With HSE06 on r²SCAN geometries, we obtain for undissociated screw dislocation with interstitial Fe at its core, in silicon (space group Fd3̄m, no. 227) (Burgers vector 1/2⟨110⟩, line along ⟨110⟩, core structure: glide set, reconstructed with a double period, one defect per 15.4 Å of line) (remark: not checked against measurements) a most stable charge state at the dislocation core with the Fermi level at mid-gap of 0.00 e, a ground-state charge of the defect in bulk material away from the dislocation, E_F at the middle of the band gap of 1 e, a +1/0 charge-state transition energy at the dislocation core, referenced to the bulk valence band edge of 0.44 eV and a bulk defect level (+1/0) above E_v of 0.75 eV.